{"formula": "CoCuYP2", "sg": "I-4m2", "case": "(100)-oriented surface, 7.7 Å thick film", "xc": "PBEsol", "E_vac − EF [eV]": 3.98}
{"formula": "AlAuC2N4", "sg": "C2/m", "case": "B atom occupying a C lattice site (B_C), doped with 16.7% boron", "xc": "PBE", "a-axis lattice constant [Å]": 9.842, "b [Å]": 3.124, "unit cell dimension c [Å]": 6.331, "mean dopant–neighbour distance over the 2 closest atoms [Å]": 1.343, "per-atom volume change ΔV/V0 [%]": -1.479}
{"formula": "MnP", "sg": "Pnma", "case": "(100)-oriented surface, 7.7 Å thick film", "xc": "PBE", "remark": "doubtful: it includes the strain energy of another functional's geometry", "surface energy [J/m^2]": 2.43}
{"formula": "Ni2TlS2", "sg": "I4/mmm", "case": "neutral Ni-on-S antisite, 25-atom cell, from the pure elements", "xc": "SevenNet-0 (machine-learned potential)", "E_f [eV]": 1.60}
{"formula": "Si2CN4", "sg": "Aea2", "case": "(100)-oriented surface, 13.8 Å thick film", "xc": "PBE", "mean distance to the closest neighbouring atom [Å]": 1.490, "slab thickness between the outermost nuclei [Å]": 12.30, "minimum distance between any two atoms [Å]": 1.201}
{"formula": "TiO2", "sg": "P3221", "case": "(10-11)-oriented surface, 7.8 Å thick film", "xc": "PET-MAD-S 1.6 (machine-learned potential)", "surface energy [J/m^2]": 0.33, "observed": "TiO2 (rutile, P42/mnm): mean surface energy = 2.2 J/m² (anhydrous surface)"}
{"formula": "Mg2BrCl3", "sg": "C2/m", "xc": "HSE06", "calculated minimum direct band gap [eV]": 6.487}
{"formula": "rock-salt SnTe", "sg": "Fm-3m", "case": "(001)-oriented surface, 15.7 Å thick film", "xc": "PBEsol", "E_vac − E_CBM [eV]": 3.91, "observed": "SnTe (cubic, Fm-3m): electron affinity = 4.5 eV (298 K)"}